Simulation summary

compound	space group	case	functional	remark	result
La6In2N (lanthanum indium nitride)	Fm-3m, No. 225	(111)-oriented surface, 5.8-Å-thick slab	GGA-PBEsol	-	DOS near EF (about ±0.2 eV) 1.556 states/eV per atom
Li2CdSb (lithium cadmium antimonide)	Fm-3m, No. 225	-	MS-PBEl	doubtful	average electron speed at the Fermi level 9.963 10⁵ m/s
NaP (sodium monophosphide)	P2_12_12_1, No. 19	(001)-oriented surface, 10.0-Å-thick slab	TASK	-	VBM depth below vacuum 2.18 eV
V-Ru-Ni compound V4Ru4Ni5	I4/m, No. 87	(100)-oriented surface, 9.2-Å-thick slab	GGA-PBEsol	-	WF 4.34 eV
Zn2SnSiAs4	I-42m, No. 121	(100)-oriented surface, 11.4-Å-thick slab	GGA-PBEsol	-	surface energy γ 0.81 J/m^2
Mg-Au-Al compound Mg4Au5Al	P4/mmm, No. 123	(110)-oriented surface, 9.2-Å-thick slab	GGA-PBEsol	-	DOS near EF (about ±0.2 eV) 0.324 states/eV per atom
Ca-Pd-In compound Ca4PdIn	C2/c, No. 15	(001)-oriented surface, 11.2-Å-thick slab	SOGGA	-	DOS near EF (about ±0.2 eV) 0.642 states/eV per atom
Nb4W3Mo2	P-3m1	(10-10) surface, 3.9 Å film	r2SCAN+SOC	doubtful: it includes the strain energy of another functional's geometry	surface energy γ 3.12 J/m^2